Relaxed structures from a DFT study of Ta at the Σ13 (320)[001] symmetric tilt grain boundary in fcc Cu

They can include metastable forms and reference structures, such as a clean host or a free molecule. Learned potentials proposed many of the starting structures, and made any amorphous part.

A bicrystal and its third vector (Cu149Ta), relaxed in r2SCAN:
150
Lattice="5.3635 6.4461 0 -5.3635 6.4461 0 0 0 25.4159" pbc="T T T"
Cu -1.791 2.504 0
Cu 1.788 2.508 0
Cu -3.575 6.278 0
Cu 0.001 6.279 0
Cu 3.575 6.28 0
Cu 0.004 8.95 0
Cu -1.785 4.93 1.136
Cu 1.788 4.93 1.137
Cu -0.002 11.376 1.136
Cu 0.002 1.01 1.278
Cu -1.789 7.456 1.278
Cu 1.788 7.456 1.28
Cu 0.001 3.43 1.751
Cu -1.788 9.876 1.751
Cu 1.788 9.879 1.754
Cu -3.575 5.951 2.457
Cu 0.001 5.954 2.462
Cu 3.576 5.954 2.462
Cu -3.576 8.445 2.737
Cu 0 8.447 2.735
Cu 3.577 8.447 2.735
Cu -1.786 4.425 3.448
Cu 0 10.871 3.449
Cu 1.788 4.424 3.451
Cu 0.001 0.506 3.836
Cu -1.787 6.952 3.835
Cu 1.789 6.953 3.838
Cu 0.002 2.955 4.31
Cu -1.789 9.401 4.31
Cu 1.788 9.401 4.311
Cu -3.575 5.441 4.897
Cu 0.004 5.435 4.903
Cu 3.573 5.435 4.902
Cu -3.575 7.929 5.296
Cu -0.002 7.93 5.289
Cu 3.578 7.93 5.29
Cu -1.787 3.943 5.873
Cu 1.788 3.94 5.886
Cu 0.001 10.389 5.873
Cu -1.783 6.426 6.337
Cu 1.788 6.432 6.341
Cu -0.004 12.871 6.338
Cu 0 2.468 6.801
Cu -1.787 8.914 6.801
Cu 1.788 8.916 6.8
Cu -3.575 4.928 7.377
Cu 0.006 4.929 7.387
Cu 3.572 4.929 7.387
Cu -3.575 7.412 7.771
Cu 0.002 7.42 7.78
Cu 3.574 7.42 7.78
Cu -1.779 3.462 8.353
Cu 1.789 3.45 8.381
Cu -0.008 9.908 8.353
Cu -1.789 5.909 8.842
Cu 0.002 12.355 8.843
Cu 1.789 5.903 8.852
Cu 0.009 1.979 9.231
Cu -1.796 8.424 9.232
Cu 1.789 8.434 9.223
Cu -3.575 4.421 9.93
Cu 0.008 4.416 9.941
Cu 3.569 4.415 9.942
Cu -3.575 6.911 10.231
Cu 0.005 6.906 10.224
Cu 3.572 6.905 10.224
Cu -1.779 2.979 10.877
Cu -0.007 9.425 10.879
Cu 1.788 2.973 10.955
Cu -1.774 5.422 11.41
Cu 1.789 5.385 11.422
Cu -0.013 11.867 11.412
Cu -0.017 1.494 11.566
Cu -1.771 7.941 11.566
Cu 1.789 7.915 11.555
Cu -0.038 3.899 12.708
Cu -3.575 6.632 12.709
Cu 0.012 6.579 12.708
Cu 3.565 6.578 12.709
Cu -1.749 10.345 12.71
Ta 1.788 10.351 12.709
Cu -0.015 1.495 13.851
Cu -1.77 7.941 13.852
Cu 1.788 7.916 13.862
Cu -1.773 5.421 14.006
Cu 1.788 5.386 13.996
Cu -0.013 11.868 14.008
Cu -1.78 2.979 14.538
Cu 1.789 2.973 14.463
Cu -0.007 9.426 14.54
Cu -3.575 6.911 15.186
Cu 0.005 6.906 15.192
Cu 3.572 6.907 15.193
Cu -3.575 4.422 15.487
Cu 0.007 4.416 15.475
Cu 3.569 4.417 15.476
Cu 0.009 1.979 16.185
Cu -1.795 8.425 16.186
Cu 1.788 8.434 16.193
Cu -1.788 5.91 16.574
Cu 1.788 5.904 16.564
Cu 0.002 12.356 16.575
Cu 1.788 3.45 17.036
Cu -1.779 3.462 17.063
Cu -0.008 9.909 17.064
Cu -3.575 7.412 17.646
Cu 0.003 7.421 17.637
Cu 3.575 7.42 17.637
Cu -3.575 4.929 18.038
Cu 0.005 4.93 18.029
Cu 3.571 4.93 18.029
Cu 0 2.468 18.615
Cu -1.787 8.914 18.615
Cu 1.789 8.917 18.617
Cu -1.782 6.426 19.079
Cu 1.788 6.432 19.075
Cu -0.004 12.873 19.08
Cu -1.787 3.943 19.542
Cu 1.788 3.94 19.53
Cu 0 10.389 19.543
Cu -3.575 7.93 20.121
Cu -0.002 7.93 20.127
Cu 3.579 7.93 20.127
Cu -3.576 5.441 20.519
Cu 0.004 5.435 20.514
Cu 3.572 5.435 20.513
Cu 0.003 2.955 21.106
Cu -1.789 9.401 21.106
Cu 1.789 9.401 21.105
Cu 0.001 0.506 21.581
Cu -1.788 6.952 21.58
Cu 1.788 6.953 21.579
Cu -1.787 4.425 21.967
Cu 1.788 4.425 21.965
Cu 0 10.872 21.967
Cu -3.574 8.446 22.679
Cu 0 8.447 22.681
Cu 3.577 8.447 22.681
Cu -3.575 5.952 22.958
Cu 0 5.954 22.954
Cu 3.576 5.955 22.954
Cu 0.001 3.43 23.664
Cu -1.788 9.876 23.664
Cu 1.788 9.879 23.661
Cu 0.002 1.01 24.138
Cu -1.789 7.456 24.138
Cu 1.788 7.456 24.135
Cu -1.785 4.93 24.28
Cu 1.788 4.93 24.278
Cu -0.002 11.376 24.28

A bicrystal and its third vector (Cu49Ta), relaxed in r2SCAN:
{"group": "Amm2", "cell": {"a": 25.53, "b": 3.576, "c": 12.892}, "sites": [["Cu", "2a", 0, 0, 0.4875], ["Cu", "2a", 0, 0, 0.6948], ["Cu", "2b", 0.5, 0, 0.5143], ["Cu", "4c", 0.0445, 0, 0.8828], ["Cu", "4c", 0.0501, 0, 0.0789], ["Cu", "4c", 0.0689, 0, 0.2667], ["Cu", "4c", 0.0963, 0, 0.4623], ["Cu", "4c", 0.1073, 0, 0.6557], ["Cu", "4c", 0.1351, 0, 0.8438], ["Cu", "4c", 0.1503, 0, 0.04], ["Cu", "4c", 0.1691, 0, 0.2298], ["Cu", "4c", 0.1919, 0, 0.4225], ["Cu", "4c", 0.2075, 0, 0.6155], ["Cu", "4c", 0.2301, 0, 0.8065], ["Cu", "4c", 0.2485, 0, 0.9993], ["Cu", "4c", 0.2667, 0, 0.1922], ["Cu", "4c", 0.2891, 0, 0.3831], ["Cu", "4c", 0.3051, 0, 0.5761], ["Cu", "4c", 0.3272, 0, 0.7691], ["Cu", "4c", 0.3466, 0, 0.9592], ["Cu", "4c", 0.362, 0, 0.1539], ["Cu", "4c", 0.3892, 0, 0.3439], ["Cu", "4c", 0.4013, 0, 0.5365], ["Cu", "4c", 0.4263, 0, 0.7311], ["Cu", "4c", 0.448, 0, 0.921], ["Cu", "4c", 0.4543, 0, 0.1154], ["Ta", "2b", 0.5, 0, 0.3024]]}
